phonons alone in r2SCAN, at 300 K predicts that Hf2PbC MAX phase has a mean free path of electrons at 300 K in r2SCAN of 8.3 nm.
phonons alone in r2SCAN, at 300 K predicts that orthorhombic Ca3Pr3Si4 (Amm2) has a mean free path of electrons at 300 K in r2SCAN of 4.4 nm.
phonons alone in r2SCAN, at 300 K gives hexagonal Hf5Sn3B (P6_3/mcm) a mean free path of electrons at 300 K in r2SCAN of 4.4 nm.
phonons alone in r2SCAN, at 300 K gives tetragonal Tb2PtAl4Si2 (I4/mmm) a mean free path of electrons at 300 K in r2SCAN of 7.7 nm.
phonons alone in r2SCAN, at 300 K gives rhombohedral Hf2CBi (R-3m) a mean free path of electrons at 300 K in r2SCAN of 4.7 nm.
phonons alone in r2SCAN, at 300 K gives AlTi3N2 MAX phase a mean free path of electrons at 300 K in r2SCAN of 3.6 nm.
phonons alone in r2SCAN, at 300 K gives tetragonal YCuIn2 (I4/mmm) a mean free path of electrons at 300 K in r2SCAN of 12.0 nm.
phonons alone in r2SCAN, at 300 K predicts that orthorhombic Y5Sn4 (Cmce) has a mean free path of electrons at 300 K in r2SCAN of 6.5 nm.
phonons alone in r2SCAN, at 300 K predicts that monoclinic Li2Cu5Zn5 (C2/m) has a mean free path of electrons at 300 K in r2SCAN of 15.9 nm.
phonons alone in r2SCAN, at 300 K predicts that Li6Mg3Ga (P21/m) has a mean free path of electrons at 300 K in r2SCAN of 7.1 nm.
phonons alone in r2SCAN, at 300 K predicts that LaAu2Al3 (P6/mmm) has a mean free path of electrons at 300 K in r2SCAN of 15.1 nm.
phonons alone in r2SCAN, at 300 K gives cubic MoSi (P2_13) a mean free path of electrons at 300 K in r2SCAN of 1.5 nm.
phonons alone in r2SCAN, at 300 K predicts that rhombohedral ScPd6In8 (R-3) has a mean free path of electrons at 300 K in r2SCAN of 14.2 nm.
phonons alone in r2SCAN, at 300 K gives Zr5Pb3Te (P63/mcm) a mean free path of electrons at 300 K in r2SCAN of 7.8 nm.
phonons alone in r2SCAN, at 300 K predicts that Zr4AlN2 (Cmcm) has a mean free path of electrons at 300 K in r2SCAN of 5.5 nm.
phonons alone in r2SCAN, at 300 K predicts that cubic Mg3TiNi2 (Fd-3m) has a mean free path of electrons at 300 K in r2SCAN of 7.9 nm.